[transition-state theory on ωB97M-V//r²SCAN+rVV10] amorphous SiO2 with 4.1 OH per 100 Å² of surface, tricarbonyl(2,3-dimethylbutadiene)ruthenium adsorbed on a full inhibitor layer of trimethoxy(propyl)silane (bound by Si(nPr)(OMe)3 + H* → SiC5H13O2* + CH4O; 2.8 per nm²), less one molecule per cell,, 10 Pa gas pressure, 1.45 nm² cell (remark: not checked against measurements; one patch of a glass that a learned potential made; the slab has a lower form; with estimated vibrations): log10 of the equilibrium site occupancy (fraction of sites) by the intact molecule at 250 °C, neglecting reactions = -6.5
[LAK ΔSCF on r²SCAN geometries] indium gallium oxide (amorphous, 1 In per 5 Ga), Ga atom (neighbours O at 1.80, 1.83, 1.93 and 1.96 Å; nearest metal Ga at 2.91 Å; 2.04 Å from the defect) at an O vacancy (charge +2; the missing O was bonded to 3 Ga; nearest metals Ga at 2.0 Å, Ga at 2.2 Å, Ga at 2.3 Å, Ga at 3.2 Å and Ga at 3.9 Å) (remark: not checked against measurements; a learned potential made the glass; without the cell's charged background, about 0.2 eV higher per unit of positive charge): Ga 2p core-level binding energy shift relative to the Ga average in the defect-free film = 0.61 eV
[r²SCAN] argutite (GeO2), substitutional W impurity at the Ge site (WGe), lowest formation energy configuration for each q (remark: the supercell may bias an open shell's anisotropy; not checked against measurements): minimum eigenvalue of the elastic dipole tensor P(q = +1), electron chemical potential at the VBM (positive for a defect that expands the host) = 7.0 eV, elastic dipole tensor, middle principal component, q = +1, E_F at VBM, positive if the defect expands the lattice = 8.2 eV, largest elastic dipole eigenvalue at charge +1, Fermi energy at the valence-band maximum (positive if the lattice expands) = 16.3 eV
[B2GP-PLYP-D3(BJ)//ωB97X-D3(BJ)] gas-phase dissociative ionization e⁻ + Ti(NH2)(NMe2)2 → Ti(NH2)(NMe2)⁺ + NMe2 + 2 e⁻ (remark: not checked against measurements): minimum energy thermochemically required for the reaction at 0 K = 9.62 eV
[r²SCAN+rVV10] butanal adsorbed on Co(0001), with a full layer of H in fcc hollows, coverage 1.19 per nm², reacted: C4H9O (with H from the surface, on Co) (remark: not checked against measurements; other products may be lower): reactive chemisorption energy, gas-phase reference (negative = exothermic) = -1.23 eV
[BEEF-vdW on rescaled rev-vdW-DF2 geometries] Sn substituting for one Ru atom at a depth of 2.2 Å in Ru/Si-terminated RuSi(110) (CsCl structure) (remark: the same calculation in rev-vdW-DF2 missed its lab check on pure metals; metastable, as a structure with a displaced host atom lies over 1 eV lower): formation energy of substitutional Sn on the Ru site (relative to bulk solid α-Sn and Ru) = 3.93 eV, segregation energy E_seg with respect to the same type of site at a depth of 4.2 Å (negative if this site is favoured) = -1.01 eV
[RPBE] interfacial S in the Rh(111)/SiO2(0001) coincidence interface (crystalline SiO2, α-quartz structure, O-terminated), 1 solute per 0.81 nm², 13:4 surface unit cell match, twist angle 13.9°, SiO2 strain -1.5% and -1.5% (remark: not checked against measurements; an idealized interface, with no sites tried inside the SiO2): lowest segregation energy, referenced to a substitutional site in bulk Rh (negative values favour segregation) = -1.91 eV
[r²SCAN+rVV10] a free-standing (110) film of 8 cation layers cut from anatase (I41/amd) TiO2, bare (remark: not checked against measurements): tensile (+) or compressive (−) surface stress along the cell's 5.34 Å axis = -1.45 N/m, diagonal component of the surface stress tensor perpendicular to the 5.34 Å lattice vector (tension taken as positive) = 0.76 N/m, absolute value of the shear surface stress τ_xy with x parallel to the 5.34 Å lattice vector = 0.89 N/m
[PBEsol on r²SCAN geometries] substitutional Ru on the Ta site in amorphous Ta4N5, arithmetic mean over sites (remark: not checked against measurements; a learned potential made the glass; sites were chosen for an easy hop of the host's atom): solute–vacancy binding energy for an adjacent Ta vacancy (positive = attraction) = -0.75 eV, ΔE‡ for the hop into a neighboring Ta vacancy = 1.03 eV, excess activation energy of vacancy-mediated hopping over Ta's own (hop barrier difference less vacancy binding) = 0.30 eV
[r²SCAN with semicore states] a-Ga2O3, O atom (bonded to 3 Ga at 1.84 to 2.01 Å), pristine, quenched model 2 (remark: such values missed their lab check; a learned potential made the glass; the sign means little, as η is near 1): oxygen-17 quadrupolar coupling C_Q = 4.82 MHz
[optB88-vdW//rev-vdW-DF2] reaction SiClOC(CH3)(CHC(CH3)(O))* → SiOC(CH3)(CHC(CH3)(O))* + Cl* on Ni/Si-terminated NiSi(010) (axes b < a < c) (remark: not checked against measurements): energy of reaction with all species adsorbed separately = 0.21 eV
[r²SCAN ΔSCF on r²SCAN+rVV10 geometries] pristine NiAl (110) facet, surface Al atom (bonded to 6 Ni and 2 Al, and to Cl of the adsorbate; 0.2 Å above the adsorbate-free surface's top heavy atom; one of 2 alike) beside intact adsorbed GaCl3, surface coverage 1.08 nm⁻² (remark: its lab check passed, but had no case like this; its calibration, in a metal, may not carry over; at best metastable, as a reacted form is lower): Al 2p3/2 BE (vs. E_F, one-point calibration to experiment) = 72.93 eV